DLPNO-CCSD(T)/CBS//B3LYP-D4 plus ωB97M-V/SMD solvation run on aqueous reaction with reactants HOCl and GeH2(SiH3)2 and products HCl and GeH(OH)(SiH3)2, undissociated molecules at 1 mol/L in pure water, no explicit solvent (remark: checked against only a few measurements) finished: Gibbs energy of reaction at 25 °C = -264.2 kJ/mol
r2SCAN run on amorphous In-Ga-Zn-O (In:Ga:Zn = 2:1:1), In atom (bonded to 5 O at 2.07 to 2.22 Å), defect-free, quenched sample 8 (remark: such values missed their lab check, which had only other elements; a learned potential made the glass) finished: quadrupole coupling C_Q of ¹¹⁵In = 169 MHz, field-gradient asymmetry η = 0.63